Within PET-MAD-S 1.6 (machine-learned potential), MgLaYAl (space group #216) is found to have a ΔH_f of -0.32 eV per atom. Within DFT (LDA), W3Nb (space group Pmm2) (remark: doubtful: it includes the strain energy of another functional's geometry) is found to have a ΔH_f of 0.15 eV per atom. Al₅Zn (space group #187) was studied in DFT-HSE06, where its ΔH_f equals 0.05 eV per atom. RhCu (space group #129) was studied in DFT (LDA), where its ΔH_f equals 0.05 eV per atom. Within optPBE-vdW, V3PtB4 (space group Pmmm) is found to have a ΔH_f of -0.66 eV per atom. InGaAl₂N₃As (space group #6) was studied in DFT-r2SCAN, where its ΔH_f equals -0.46 eV per atom. Within r²SCAN+D3(BJ)-ATM, Na₂SnCl₄F₂ (space group #12) is found to have a ΔH_f of -2.04 eV per atom. Within DFT-r2SCAN, K₂Na₂HfTe₄ (space group #21) is found to have a ΔH_f of -1.11 eV per atom.